At the r²SCAN level, MgW2CN2 (space group P63/mmc) shows a mass density of 12.04 g/cm3, an energy above the convex hull of competing phases of 0 meV per atom, an atomisation energy per atom of 6.58 eV atom⁻¹ and an electronic DOS g(EF) of 0.05 per eV per atom.
At the r²SCAN level, K2SrTaO4F (space group Pnma) shows a mass density of 4.22 g/cm3 and an atomisation energy per atom of 5.60 eV atom⁻¹.